Simulation summary

Compound, System, Functional, Remark, Minimum Co–Al separation [angstrom], Minimum Co–Ni separation [angstrom], "Segregation-induced normal expansion of the grain boundary, relative to the undecorated boundary [angstrom]"
cobalt on the Ni sublattice at the Σ3 (112)[1-10] symmetric tilt grain boundary in NiAl with the CsCl structure, 2.49 solute atoms/nm², r2SCAN meta-GGA, the solute's site lies off the boundary plane, 2.44, 2.85, 0.01